Simulation summary

crystal, space group, case, functional, remark, result
isolated slab with 8 metal-atom layers built from bulk ferroelectric Pca21 ZrO2 in the (001) orientation, -, "polar axis c, bare, faces named by its polarization as cut", r2SCAN+rVV10, "not checked against measurements; the film left that phase as it relaxed, and what it became depends on the search", "layer-resolved ECoN, cation layer 1 from the positive (P+) polar surface 4.8; layer-resolved ECoN, cation layer 2 from the positive (P+) polar surface 6.2; layer-resolved ECoN, cation layer 3 from the positive (P+) polar surface 6.5; layer-resolved ECoN, cation layer 4 from the positive (P+) polar surface 6.6; layer-resolved ECoN, cation layer 5 from the positive (P+) polar surface 6.5; layer-resolved ECoN, cation layer 6 from the positive (P+) polar surface 6.3"
gaseous NiCl2(NMe3), -, name: dichloro(trimethylamine)nickel, binary-encounter-Bethe (BEB) theory on Hartree-Fock orbitals with an ωB97M-V threshold, not checked against measurements; its ionization threshold is unsure; Hartree-Fock's electronic state may differ from DFT's, "σ_ion (total, electron impact, 70 eV) 18.5 Å²; σ_ion (total, electron impact, 100 eV) 18.3 Å²; σ_ion (total, electron impact, 200 eV) 14.9 Å²; σ_ion (total, electron impact, 500 eV) 9.03 Å²; σ_ion (total, electron impact, 1000 eV) 5.57 Å²"
hexagonal La2O3, P-3m1, "Mn on La's site, net spin 1 μB at charge +3 and 2 μB at charge +2", HSE, the spin is unsure; may be a broken-symmetry spin state, configuration coordinate displacement ΔQ for the +3/+2 transition 3.59 amu^½ Å; largest single-atom relaxation between charge states +3 and +2 0.25 Å
HfO2 in the tetragonal P42/nmc phase with 6.25% yttrium and 6.25% tantalum substitution on the cation sublattice, -, "clamped to the polar phase's (001) plane at -2% biaxial strain, in its own lowest orientation, one quasi-random Hf28Y2Ta2O64 cell", DFT-LDA, "not checked against measurements; the tetragonal cell is distorted, and is tetragonal only on average", average high-frequency dielectric constant ε∞ 5.16
GaP, F-43m, "indium on a gallium site at a coherent twin boundary (CTB) on (111), a rotation twin, charge 0", r2SCAN (VASP), -, "net atomic charge of In from Bader analysis, site nearest the fault plane 0.9 e; closest indium–phosphorus contact at the position nearest the plane of the fault 2.505 Å; In off-site displacement (site nearest the fault plane) 0.01 Å; net atomic charge of In from Bader analysis, far from the fault 0.9 e; shortest In–P bond length far from the fault 2.503 Å; distance of the In atom from its ideal site in the bulk-like region far from the fault 0.00 Å"
[VO(O2)2(H2O)]⁻(aq), -, "roughly pentagonal pyramidal, singlet, ligand bound by 4 O; ligand, in any protonation state: peroxide", B3LYP-D4/C-PCM with no outer waters, -, maximum harmonic vibrational wavenumber 3804 1/cm
"AlN(10-10), with one NH2 on each top Al and one H on each top N", -, "band of the antisymmetric N-H stretch of weakly hydrogen-bonded NH2 bonded to Al (6 modes per cell) at the reacting site before the step N-H* + MoO2Cl2 → N-MoO2Cl* + HCl, 0.9 nm² cell", r2SCAN+rVV10, -, mean bond length ⟨r⟩ of the stretching bonds 1.013 Å; Cartesian interatomic force constant along the bond 41.3 eV/Å²
gaseous MgMeCl, -, -, PBE0-D3(BJ), -, "dipole moment μ 2.19 D; HOMO level -7.60 eV; calculated HOMO/LUMO gap, ΔEH-L 6.44 eV; zero-point vibrational energy (ZPVE) 93.9 kJ/mol; standard molar entropy at 298 K 288 J/(mol K); harmonic vibrational frequency of the most intense IR band 582 1/cm"
amorphous In-Ga-Zn oxide (In:Ga:Zn = 3:1:1), -, "O atom (neighbours Zn at 1.94 Å (which has 4 O), In at 2.07 Å (6 O), In at 2.14 Å (5 O)), defect-free, quenched sample 1, 1 eV broadening, energy scale calibrated to ZnO's measured peak", r2SCAN with half a core hole, not checked against measurements; a learned potential made the glass, "O K-edge absorption cross section at the 1st of 3 peaks 1.21 Mb; O K-edge absorption cross section at the 2nd of 3 peaks 0.85 Mb; O K-edge XAS peak height (absolute cross section, 3rd of 3 peaks) 0.64 Mb"
amorphous HfO2 with 6.7 OH per 100 Å² of surface, -, "reaction O-H* + Hf(NMe2)4 → O-Hf(NMe2)3* + HNMe2 (Hf(NMe2)4 = tetrakis(dimethylamido)hafnium) at a full inhibitor layer of ethanol (bound by EtOH + OH* → C2H5O* + H2O; 5.9 per nm²), 1.19 nm² cell", ωB97M-V//r2SCAN+rVV10, "not checked against measurements; a lower path may exist; from a constrained structure, not a true saddle; one patch of a glass that a learned potential made", "energy of the transition state with respect to the separated reactants 2.90 eV; activation barrier relative to the adsorbed state 3.87 eV; shift of the transition-state energy by the inhibitor, inhibited less uninhibited surface, each at its best site 5.03 eV"
InGaZnO4 (amorphous), -, metal atom (of those within 4 Å) whose 1s level changes most at interstitial H (charge +1), r²SCAN, such values missed their lab check; a learned potential made the glass; some sites aren't minima in HSE06; some sites include a lasting rearrangement of the glass, "average magnitude of C_Q(⁶⁷Zn) over 25 such Zn sites 23.1 MHz; ⁶⁷Zn NMR quadrupolar coupling magnitude abs(C_Q), lowest of 25 Zn sites 8.6 MHz; 25-site maximum of the magnitude of C_Q = eQV_zz/h for Zn-67 where the atom in question is Zn 43.0 MHz; standard deviation (1σ) of the magnitude of the ⁶⁷Zn quadrupolar coupling constant C_Q over 25 Zn sites 8.1 MHz; size of the quadrupole coupling C_Q of ⁶⁷Zn (mean over the 16 sites where it's bonded to 4 O) 26.2 MHz; size of the quadrupole coupling C_Q of ⁶⁷Zn (mean over the 8 sites where it's bonded to 5 O) 15.6 MHz"
the gas-phase addition WOF4 + N2H4 → W(NH2NH)(OH)F4, -, -, PW6B95-D3(BJ)//ωB97X-D3(BJ), not checked against measurements, ΔH of reaction at 298 K -33.6 kJ/mol